{"formula": "ThTi2O6", "sg": "C2/c, No. 15", "case": "In atom occupying a Ti lattice site, doped with 12.5% indium", "xc": "r2SCAN meta-GGA", "net spin moment of the cell [μB]": 1}
{"formula": "SnSSe", "sg": "P3m1", "case": "Al substituting for Sn (next to 6 S), 12.5% Al", "xc": "DFT-LDA", "calculated gap between filled and empty levels [eV]": 0.000}
{"formula": "2H-GaSb (11-20)", "case": "8.6 Å thick layer", "xc": "revPBE+D3(BJ)", "remark": "doubtful: it includes the strain energy of another functional's geometry", "surface energy [J/m2]": 0.70}
{"formula": "SnSiGeO6", "sg": "P1, No. 1", "xc": "PBE+D3(BJ)", "remark": "doubtful: it includes the strain energy of another functional's geometry", "formation energy [eV/atom]": -1.93}
{"formula": "ε-TaN (10-10)", "sg": "P-62m, No. 189", "case": "16.5 Å thick layer", "xc": "PET-MAD-S 1.6 (machine-learned potential)", "surface energy [J/m2]": 2.85}
{"formula": "MnFePtNi9", "sg": "P4mm, No. 99", "xc": "DFT (PBE)", "density [g/cm³]": 9.953, "mean distance to the nearest neighbour [Å]": 2.513, "lattice constant a [Å]": 3.593, "lattice constant c [Å]": 10.78, "mean distance from Fe to its 12 nearest neighbours [Å]": 2.509, "mean distance from Mn to its 12 nearest neighbours [Å]": 2.536}
{"formula": "AlCu", "sg": "C2/m, No. 12", "xc": "DFT-LDA", "remark": "doubtful: it includes the strain energy of another functional's geometry", "formation energy [eV/atom]": -0.14, "observed": "AlCu (η2, C2/m): formation enthalpy = -39.9 kJ/mol"}
{"formula": "WRuO4 (100)", "sg": "Cmmm, No. 65", "case": "10.1 Å thick layer", "xc": "DFT (PBEsol)", "density of states within about 0.2 eV of the Fermi level [states/eV per atom]": 0.592}
{"formula": "BeZnO2 (110)", "sg": "I-42d, No. 122", "case": "6.1 Å thick layer", "xc": "PET-OMAD-S (machine-learned potential)", "surface energy [J/m2]": 1.25}
{"formula": "Ti3CN2", "sg": "Immm, No. 71", "xc": "WC", "density of states within about 0.4 eV of the Fermi level [states/eV per atom]": 0.337}
{"formula": "Al2SeS", "sg": "R3m, No. 160", "case": "2D sheet, N = 2 layers", "xc": "r²SCAN+D3(BJ)", "electron affinity [eV]": 4.02}
{"formula": "MnFeCoNi5", "sg": "P4/mmm, No. 123", "case": "Zn atom occupying a Mn lattice site, on 1 of 4 sublattice sites", "xc": "DFT (PBEsol)", "density of states within about 0.4 eV of the Fermi level [states/eV per atom]": 0.923, "spin polarisation near the Fermi level [%]": -20.51, "net spin moment of the cell [μB]": 37.27, "largest spin moment on one atom [μB]": 3.015}
{"formula": "CaHfO2F2 (11-20)", "sg": "R3m, No. 160", "case": "7.4 Å thick layer", "xc": "DFT (PBE)", "remark": "doubtful: it includes the strain energy of another functional's geometry", "surface energy [J/m2]": 0.70}
{"formula": "6H-ZnS", "case": "neutral S vacancy (site 2 of 3), 36-atom cell, Zn-rich growth conditions", "xc": "DFT (PBE)", "formation energy [eV]": 1.93}
{"formula": "BN", "sg": "P-6m2, No. 187", "case": "2D sheet, N = 2 layers", "xc": "HSE06 hybrid DFT", "remark": "doubtful", "electron affinity [eV]": 0.91, "observed": "BN (cubic, F-43m): electron affinity = -0.3 eV"}
{"formula": "Sn3SSe5", "case": "neutral Se vacancy (site 2 of 5) in a sheet, calculated in a cell of 27 atoms", "xc": "HSEsol", "remark": "doubtful", "electron affinity [eV]": 4.69}